Simulation summary

DFT-LDA run on monoclinic PtC2O4 (P21/c, no. 14) finished: direction-averaged hole mass m_h (harmonic mean) = 1.553 m₀
DFT-LDA run on SrMg2NiF8 (P2/m), spins parallel finished: largest atomic spin magnetic moment = 1.643 μB
hybrid DFT (HSE06) run on cubic CoAg7 (Fm-3m, no. 225) (remark: not the ground state) finished: average DOS within approximately ±0.2 eV of the Fermi level = 0.264 states/eV per atom, spin polarisation near the Fermi level = 0.39 %, largest atomic spin magnetic moment = 2.100 μB
MACE-MPA-0 (machine-learned potential) run on monoclinic CsRbAgAs (P21/m, no. 11) (remark: without LO-TO splitting) finished: maximum zone-center phonon frequency (no LO-TO splitting) = 208 cm-1
PBEsol+DMFT run on tetragonal Mn2AlGaN (P4/mmm, no. 123), using the Mn2RuGaN cell parameters finished: maximum PM-phase persistent d-shell moment = 1.733 μB, maximum equal-time d-shell moment = 2.519 μB, mass enhancement m*/m = 3.703
MS-PBEl run on Ba2SrRuO6 (Fm-3m) finished: average DOS within approximately ±0.2 eV of the Fermi level = 0.515 states/eV per atom, spin polarisation near the Fermi level = 99.98 %, largest atomic spin magnetic moment = 1.368 μB
DFT (r2SCAN) run on hcp Cu (P63/mmc), +3% biaxial strain in the (0001) plane finished: strain along the (0001) plane normal = -2.123 %
rev-vdW-DF2 run on monoclinic C4H6P10 (P21/c, no. 14) finished: computed E_g^dir = 0.391 eV